DFT results

Q: What does r²SCAN give for the (02-21) surface plane of Sr3CaIrO6 (R-3c) (outermost layer O (out of SrCaO2), subsurface O, Sr, Ir, Sr and O, from the bulk band edges)?
A: The ionization potential is 3.4 eV.

Q: What does HSE give for the (001) surface of MgHf2O5 (Cmcm) (ending in MgO over O, from the bulk band edges)?
A: The ionization potential is 6.7 eV.

Q: What does r²SCAN give for the (010) surface plane of SrAlB3O7 (Cmme) (outermost layer B, subsurface O, from the bulk band edges)?
A: The ionization potential is 8.6 eV.

Q: What does r²SCAN give for the (110) surface of MgF2 (Pa-3) (ending in F over Mg2F2, from the bulk band edges)?
A: The ionization potential is 9.1 eV.